{"compound": "NaLiPbSe2", "space_group": "C2/m", "method": "r²SCAN+rVV10", "electron mass parallel to the b-axis [m0]": 0.20, "electron effective mass at 4° from the normal to the ab plane [m0]": 0.23, "electron effective mass in a direction tilted 4 degrees from the a axis [m0]": 0.59}
{"compound": "C₅H₁₀BrN₃O", "space_group": "#2", "method": "r²SCAN+rVV10", "effective electron mass at 9° to the b* axis [m0]": 1.5, "effective electron mass at 8° to the [101] direction [m0]": 2.0, "effective electron mass at 4° to the [10−1] direction [m0]": 45}